Computed values

α-cristobalite SiO$_2$(101) surface with 4.9 single silanol groups per nm², C atom (in C12H15HfO; bonded to 3 H and C; one of 2 alike) of the adsorbed product of the step O-Hf(MeCp)2(OMe)* + H2O → O-Hf(MeCp)2(OH)* + MeOH (earlier: Hf(MeCp)2Me(OMe) binds at O-H and loses Me as CH4), coverage = 0.61/nm2 by r2SCAN+rVV10 (remark: the product may have lower forms) -> bonded C–H distance 1.09 Å, d_C-C 1.49 Å, height z (z = 0 at the top heavy atom of the adsorbate-free surface) 2.6 Å